Simulation summary

Within HSE06, copper selenophosphate (#215) is found to have a longitudinal sound velocity v_l (polycrystalline) of 4.290 km s⁻¹, a speed of sound (shear waves, polycrystal) of 2.194 km s⁻¹ and a Debye temperature from elastic constants of 266.0 K.
Hf2MoPd (Fm-3m) was studied in PET-OMat-S (machine-learned potential), where its longitudinal sound velocity v_l (polycrystalline) equals 4.337 km s⁻¹, its speed of sound (shear waves, polycrystal) equals 2.211 km s⁻¹ and its Debye temperature from elastic constants equals 281.2 K.
Mg6TiO8 (#225) was studied in PET-OMat-S (machine-learned potential), where its longitudinal sound velocity v_l (polycrystalline) equals 8.717 km s⁻¹, its speed of sound (shear waves, polycrystal) equals 5.234 km s⁻¹ and its Debye temperature from elastic constants equals 791.7 K.
HfMnRu2 (#123) was studied in PBEsol, where its longitudinal sound velocity v_l (polycrystalline) equals 5.425 km s⁻¹, its speed of sound (shear waves, polycrystal) equals 2.978 km s⁻¹ and its Debye temperature from elastic constants equals 402.8 K.
Within PBEsol, RhAuAg4 (#47) is found to have a longitudinal sound velocity v_l (polycrystalline) of 4.039 km s⁻¹, a speed of sound (shear waves, polycrystal) of 1.860 km s⁻¹ and a Debye temperature from elastic constants of 246.8 K.
La6In2NO (#225) was studied in r2SCAN, where its longitudinal sound velocity v_l (polycrystalline) equals 4.311 km s⁻¹, its speed of sound (shear waves, polycrystal) equals 2.507 km s⁻¹ and its Debye temperature from elastic constants equals 277.2 K.
ordered AlP0.25As0.5Sb0.25 (#25) was studied in PBEsol, where its longitudinal sound velocity v_l (polycrystalline) equals 5.769 km s⁻¹, its speed of sound (shear waves, polycrystal) equals 3.236 km s⁻¹ and its Debye temperature from elastic constants equals 373.6 K.
Cs2RbPF6 (#225) was studied in PET-MAD-S 1.6 (machine-learned potential), where its longitudinal sound velocity v_l (polycrystalline) equals 3.632 km s⁻¹, its speed of sound (shear waves, polycrystal) equals 1.881 km s⁻¹ and its Debye temperature from elastic constants equals 230.6 K.